With DFT (r2SCAN), we obtain for Ga$_{2}$In$_{2}$Si$_{3}$O$_{10}$ (Fdd2, orthorhombic) a net magnetization of 0.00 μB per atom.
Calculations on VHgO$_{3}$ (P-1, triclinic) with r2SCAN+rVV10 yield a m$_{e}$* of 1.92 mₑ.
Calculations on Y$_{4}$AsSe$_{3}$ (I4/mmm, tetragonal) with DFT (r2SCAN) yield a heat of formation of -2.00 eV per atom.
With a learned potential, quasi-harmonic to first order, on a structure that the potential relaxed and DFT didn't, we obtain for Mg2TiIr5B2 (P4/mbm) an average linear thermal expansion coefficient at 300 K (machine-learning potential) of 7.2 ×10⁻⁶ K⁻¹, a mean linear thermal expansion coefficient from 300 to 1000 K predicted by a machine-learning potential of 7.9 ×10⁻⁶ K⁻¹, a thermodynamic Grüneisen parameter at 300 K computed with a machine-learned interatomic potential of 1.82, a MLIP-predicted isochoric thermal pressure coefficient at 300 K of 4.96 MPa/K, a MLIP-predicted coefficient of thermal expansion α$_{a}$ at 300 K of 7.2 ×10⁻⁶ K⁻¹ and a coefficient of thermal expansion in the b direction at 300 K calculated with a machine learning interatomic potential of 7.2 ×10⁻⁶ K⁻¹.
With r2SCAN+rVV10, we obtain for Nb$_{2}$BaO$_{6}$ (Pbcn, orthorhombic) a heat of formation of -3.13 eV per atom.
With hybrid DFT (HSE06), we obtain for AuYO$_{2}$ (R-3m, rhombohedral) an ε$_{inf}$ of 4.73, a wavenumber of the lowest optical phonon at the Γ point of 100 cm^-1 and a maximum zone-center phonon frequency with LO-TO splitting of 684 cm^-1.
Calculations on NaAcSb2Te (P4/nmm) with r2SCAN+rVV10 yield an atomic volume of 30.3 A^3/atom.
Calculations on CsTaB$_{2}$O$_{6}$ (R-3m, rhombohedral) with hybrid DFT (HSE06) yield an ε$_{inf}$ of 2.98, a wavenumber of the lowest optical phonon at the Γ point of 51 cm^-1 and a maximum zone-center phonon frequency with LO-TO splitting of 1441 cm^-1.
Calculations on K$_{2}$MgC$_{2}$O$_{6}$ (R-3m, rhombohedral) with DFT (r2SCAN) yield an ε$_{inf}$ of 2.47, a lowest optic-mode frequency ω$_{opt}$,min of 79 cm^-1, a maximum zone-center phonon frequency with LO-TO splitting of 1570 cm^-1 and a dielectric factor 1/ε∞ − 1/ε0 in the Fröhlich coupling of 0.245.
With DFT (r2SCAN), we obtain for PdRhLiGe (Pnma, orthorhombic) a mass density of 9.18 g cm⁻³, a signed distance to the hull of all other phases (positive above) of 3 meV/atom, an E$_{coh}$ per atom of 4.37 eV per atom and a N(E$_{F}$) of 0.29 per eV per atom.
Calculations on Li$_{3}$PO$_{2}$S$_{2}$ (P2$_{1}$/c, monoclinic) (gap: G0W0) with the Bethe-Salpeter equation (on r2SCAN's bands, from G0W0's gap) yield a computed E$_{opt}$ (lowest bright exciton, QP gap from G0W0) of 5.23 eV.
With DFT (r2SCAN), we obtain for RaLiF$_{3}$ (Pm-3m, cubic) a computed smallest valence-to-conduction band separation at the same k-point of 7.85 eV.
Calculations on SnRh$_{2}$Mg (Fm-3m, cubic) with phonons alone in r2SCAN, at 300 K yield a r2SCAN electron mean free path at 300 K of 34.1 nm.
With DFT (r2SCAN), we obtain for GaHgAuP$_{2}$ (I2$_{1}$2$_{1}$2$_{1}$, orthorhombic) a mass density of 8.80 g cm⁻³, an E$_{coh}$ per atom of 2.74 eV per atom and a N(E$_{F}$) of 0.083 per eV per atom.
In the lab, BPO4 (high-cristobalite type, I-4) shows a density of 2.802 g/cm³ (X-ray density). With PBE0, we obtain for BPO4 (Pc) a computed smallest valence-to-conduction band separation at the same k-point of 10.07 eV and a mass density of 2.76 g cm⁻³.
With DFT (r2SCAN), we obtain for BiAuSr (P6$_{3}$mc, hexagonal) a heat of formation of -0.85 eV per atom.
Calculations on Cr$_{2}$SeS$_{2}$ (P-1, triclinic) with DFT (r2SCAN) yield a site magnetic moment (max.) of 2.71 μB, a J$_{s}$ of 0.00 T and an energy advantage of parallel spin alignment over the best alternative arrangement of -8 meV per magnetic atom.
Calculations on Hf2TiN (Amm2) with DFT-PBEsol yield an isochoric thermal pressure coefficient γ$_{V}$ at 300 K calculated with PBEsol of 2.56 MPa/K and a magnitude of the average linear CTE at 300 K from PBEsol of 5.8 ×10⁻⁶ K⁻¹.
With hybrid DFT (HSE06), we obtain for Ba$_{4}$BN$_{3}$H$_{2}$ (R-3m, rhombohedral) a net magnetization of 0.00 μB per atom.
With r2SCAN+rVV10, we obtain for BeRbP (P6$_{3}$/mmc, hexagonal) a mass density of 3.13 g cm⁻³, a signed distance to the hull of all other phases (positive above) of 77 meV/atom and an E$_{coh}$ per atom of 3.27 eV per atom.
With r2SCAN+rVV10, we obtain for Yb$_{3}$NaN (P6$_{3}$/mmc, hexagonal) (remark: the magnetic order is undecided) a site magnetic moment (max.) of 0.12 μB, a J$_{s}$ of 0.03 T, a spin polarization ratio at the Fermi energy (absolute value) of 49 % and an energy advantage of parallel spin alignment over the best alternative arrangement of 3 meV per magnetic atom.
Calculations on K4Ta4Si3O18 (P-43m) with DFT (r2SCAN) yield an electronic contribution to the dielectric constant from r2SCAN of 3.56.
Calculations on K2TiOS2 (C2/c, #15) with hybrid DFT (HSE06) yield a computed E$_{gap}$ of 2.52 eV.
With hybrid DFT (HSE06), we obtain for Na$_{2}$NO$_{3}$Br (Pnma, orthorhombic) a computed smallest valence-to-conduction band separation at the same k-point of 4.78 eV.
With DFT (r2SCAN), we obtain for RbYTe$_{2}$O$_{6}$ (P2$_{1}$/c, monoclinic) a net magnetization of 0.00 μB per atom.
Calculations on NbNaNF$_{3}$ (Cmc2$_{1}$, orthorhombic) with r2SCAN+rVV10 yield a mass density of 3.89 g cm⁻³, a signed distance to the hull of all other phases (positive above) of 154 meV/atom and an E$_{coh}$ per atom of 5.14 eV per atom.
With r2SCAN+rVV10, we obtain for HfRb$_{2}$F$_{6}$ (P-3m1, trigonal) a net magnetization of 0.00 μB per atom.
Calculations on CdLiP (Pnma, orthorhombic) with DFT (r2SCAN) yield a heat of formation of -0.47 eV per atom.
Calculations on NbNS (Pmmn, orthorhombic) with DFT (r2SCAN) yield an ε$_{inf}$ of 12.21.
With DFT-PBEsol, we obtain for Ag$_{2}$TcSc$_{2}$ (I4/mmm, tetragonal) a computed E$_{gap}$ of 0.00 eV.
With DFT (r2SCAN), we obtain for Pd$_{3}$LaH$_{4}$ (Pm-3m, cubic) a heat of formation of -0.17 eV per atom.
With DFT (r2SCAN), we obtain for CsIrPbH6 (R3m) a heat of formation of -0.21 eV per atom.